DFT results

Compound  Symmetry  Case  Theory  Result
MoP  P-6m2  -  r2SCAN  α$_{V}$/3 at 1000 K 6.7 10⁻⁶/K; α$_{V}$/3 at 1300 K 6.8 10⁻⁶/K
Nb2Ir2InSb  I-42d  at 600 K  r2SCAN  cutoff frequency for 50% of the phonon heat transport in 100 nm grains 77 cm⁻¹; cutoff frequency for 90% of the phonon heat transport in 100 nm grains 170 cm⁻¹
rhombohedral barium bismuth oxide  -  -  r2SCAN  per cent change in a-axis length for a unit-cell volume change of 1 per cent 0.30; Δc/c$_{0}$ in percent at a ΔV/V$_{0}$ of 1% 0.41
TaOF3  Cmcm  -  r2SCAN+rVV10  minimum Ta–F interatomic distance 1.88 angstrom; minimum Ta–O interatomic distance 1.88 angstrom